amorphous InGaZnO4 with a low mass density of 4.75 g cm⁻³, Ga atom (neighbours O at 1.80, 1.89 and 1.99 Å; H at 1.59 Å; nearest metal Zn at 3.20 Å; 1.59 Å from the defect) at an O vacancy holding one H (charge -1; as H on metal; the missing O was bonded to 2 In, 1 Ga and 1 Zn; nearest metals Ga at 1.7 Å, Zn at 2.6 Å, In at 2.6 Å, In at 3.0 Å and Zn at 3.4 Å); r2SCAN (remark: not checked against measurements; a learned potential made the glass; it may ionize in a larger cell; metals trap two of the electrons, and in HSE06 such forms are almost never as stable as charge +1; includes a lasting rearrangement of the glass; without the cell's charged background, about 0.2 eV higher per unit of positive charge; with the core hole its sign may differ); initial-state Ga 1s binding-energy shift (relative to its element's mean in the defect-free film) -0.05 eV; initial-state Ga 1s binding-energy shift (relative to the same atom without the defect) -0.40 eV